Ga₅AlP₂As₄ [Pmm2], +3.6% shear strain between [010] and [001] / SCAN (remark: doubtful) / m_e*: 0.18 m₀
C6H4ClNO2 [P-1], at 3 GPa / HSE06+D3 / m_e*: 1.13 m₀
tetragonal perovskite SrSnO₃, -3% biaxial strain in the (001) plane / r²SCAN / m_e*: 0.32 m₀
barium hafnium oxide (Ba₄Hf₃O₁₀) [I4/mmm] / r²SCAN / m_e*: 0.51 m₀